According to r²SCAN, La2Zn2In3 in Cmcm (remark: metallic, and in good metals electrons carry most of the heat) has a bulk over shear modulus of 1.51, a longitudinal sound speed of 4.07 km/s, a transverse sound speed of 2.41 km/s, a mean sound speed of 2.67 km/s, a Debye temperature of 270 K and a minimum lattice thermal conductivity of 0.57 W/(m K).
According to r²SCAN, ZrNbAg in P4/nmm has a states at the Fermi level per eV per atom of its element (Zr 4d) of 0.98, a states at the Fermi level per eV per atom of its element (Nb 4d) of 0.96 and a states at the Fermi level per eV per atom of its element (Ag 4d) of 0.048.
According to r2SCAN+rVV10, C7H5FO2 in P21/c has a nearest neighbours (H–O) of 1.02 Å, a nearest neighbours (C–H) of 1.08 Å, a nearest neighbours (C–O) of 1.23 Å, a nearest neighbours (C–F) of 1.35 Å and a nearest neighbours (C–C) of 1.38 Å.
At the r2SCAN+rVV10 level, RbPbSb in Pnma shows a theoretical band gap of 0.35 eV.
According to r²SCAN, K$_3$Na$_2$AgF$_9$ in C2/m has a states at the Fermi level per eV per atom of its element (Ag 4d) of 0.96 and a states at the Fermi level per eV per atom of its element (F 2p) of 0.71.
According to r2SCAN+U shifted to the HSE06 gap, Fe$_2$Mo$_3$O$_{12}$ in P$\bar{1}$ has an onset of direct absorption at 1 per μm of 3.72 eV, a theoretical onset above band gap of 0.09 eV, an onset of direct absorption at 10 per μm of 3.99 eV, a direct absorption at 589 nm of 0.00 per μm and an efficiency of an ideal solar cell 0.5 μm thick by direct absorption of 0.5 %.
At the r2SCAN+rVV10 level, Bi2CeK3Te6 in C2/m, monoclinic shows a sizes of spin moments (with spin-orbit coupling, Ce) of 1.04 μB and a net spin moment (with spin-orbit coupling) of 0.99 μB per formula unit.
At the r²SCAN level, Zr5Bi3N in P63/mcm shows a plasma frequency of 2.48 eV, a rms Fermi velocity of 2.61 ×10⁵ m/s, a resistivity times mean free path of 23.1 ×10⁻¹⁶ Ω m², a lowest plasma frequency of 1.77 eV, a highest plasma frequency of 3.49 eV and a resistivity times mean free path along best axis of 12.9 ×10⁻¹⁶ Ω m².
At the r²SCAN level, Ca7H12I2 in P-6 shows a theoretical least direct gap of 3.97 eV and a theoretical band gap with spin-orbit coupling of 3.64 eV.
At the HSE06 level, K2Na2SeS in P4mm shows a theoretical least direct gap of 3.27 eV and a theoretical band gap with spin-orbit coupling of 3.16 eV.
At the r²SCAN level, Mg2Pt6B in P4/mmm shows a theoretical band gap of 0.00 eV.
According to HSE06, Y$_2$S$_3$ in Pnma has a theoretical band gap of 1.45 eV. When Y2S3 (monoclinic, P21/m) is measured, the band gap is 2.58 eV.